Computed values

| Compound | Symmetry | Case | Theory | Remark | Result |
|---|---|---|---|---|---|
| monoclinic HfO2(001)/amorphous SiO2 stack | - | O atom (bonded to 4 Hf at 2.08 to 2.25 Å; 2.6 Å from the defect's centre; 5.1 Å into the monoclinic HfO2 from the interface) at an O vacancy (charge -2; 5.9 Å into the monoclinic HfO2 from the interface) in a stack | HSE06 ΔSCF | atoms' shifts narrowly missed their lab check; one small model of the interface | ΔEB(O 1s) relative to the same atom in the defect-free system -0.42 eV |
| bare, unpassivated (-111) surface of the monoclinic polymorph of ZrO2 | - | O atom (bonded to H and O, and to Zr of the surface; donating an H bond to O) of intact adsorbed H2O2, adsorbed at an areal density of 0.75/nm² | r2SCAN ΔSCF on r2SCAN+rVV10 geometries | not checked against measurements; at best metastable, as a reacted form is lower; less sure, as electrons probably drifted into a level that the hole pulls down | O 1s core-level shift with respect to O bound to H and another O in gaseous H2O2 -2.38 eV; ΔEFS(O 1s) relative to O bonded to H and O in gas-phase H2O2 -2.70 eV |
| amorphous gallium-zinc oxide (1:5 Ga:Zn) | - | O atom (neighbours Zn at 1.92 Å (which has 4 O), Zn at 1.96 Å (4 O), Zn at 1.96 Å (4 O), Zn at 2.00 Å (4 O)), sample 7, generated by quenching, no defect introduced | LAK ΔSCF on r2SCAN geometries | not checked against measurements; a learned potential made the glass | oxygen 1s core-level binding energy minus its mean value in the film without defects 0.12 eV |
| amorphous In-Ga-Zn-O (In:Ga:Zn = 2:3:1) | - | O atom (of a hydroxyl; neighbours Ga at 2.01 Å (which has 5 O), In at 2.18 Å (6 O), In at 2.38 Å (6 O); H at 0.972 Å; 0.97 Å from the defect) at interstitial H (charge +1; as a hydroxyl; nearest metals Ga at 2.5 Å, In at 2.6 Å, In at 2.8 Å, In at 2.8 Å and In at 3.1 Å) | LAK ΔSCF on r2SCAN geometries | a learned potential made the glass; without the cell's charged background, about 0.2 eV higher per unit of positive charge | oxygen 1s core-level binding energy minus its mean value in the film without defects 1.62 eV |
| Al2O3 (amorphous) on Ga2O3(-201) (β phase) | - | O atom (bonded to 3 Al at 1.74 to 1.99 Å; 2.0 Å from the defect's centre; 4.1 Å into the amorphous Al2O3 from the interface) at an O vacancy (charge +2; 2.6 Å into the amorphous Al2O3 from the interface) in a stack | r2SCAN ΔSCF on HSE06 geometries | atoms' shifts narrowly missed their lab check; one small model of the interface; the glass has partly ordered; includes a wider rearrangement of the stack | ΔEB(O 1s) relative to the same atom in the defect-free system 1.49 eV |
| diamond(100)-(2×1), with one H on each dimer atom | - | O atom (in OH; bonded to H, and to C of the surface) of reacted atomic O (turned into OH (with H from the slab, on C)), coverage 0.99 per nm² | PBEsol ΔSCF on r2SCAN+rVV10 geometries | not checked against measurements; other products may be lower | XPS chemical shift of O 1s vs. O bonded to 2 H in H2O(g) -3.15 eV |
| amorphous indium-zinc oxide (5:1 In:Zn) | - | O atom (of a hydroxyl; neighbours In at 2.18 Å (which has 6 O), In at 2.19 Å (5 O), In at 2.32 Å (6 O); H at 0.983 Å; 0.98 Å from the defect) at interstitial H (charge +1; as a hydroxyl; nearest metals Zn at 2.3 Å, In at 2.4 Å, In at 2.4 Å, In at 2.6 Å and In at 3.7 Å) | LAK ΔSCF on r2SCAN geometries | a learned potential made the glass; without the cell's charged background, about 0.2 eV higher per unit of positive charge | oxygen 1s core-level binding energy minus its mean value in the film without defects 1.73 eV |
| HfZrO4 | Pc, monoclinic | Ga on the Hf site complexed with La on the Zr site, polar orthorhombic phase, Hf and Zr in alternate (001) planes, charge -2, atom: O with 1 Ga at 1.88 Å, 1 Zr at 2.05 Å and 1 La at 2.27 Å, 1.9 Å from the defect | HSE06 ΔSCF on r2SCAN geometries | such values missed their lab check | ΔEB(O 1s) relative to the same site in the perfect lattice -0.65 eV; O 1s binding energy minus its site-averaged value in the defect-free lattice -0.88 eV |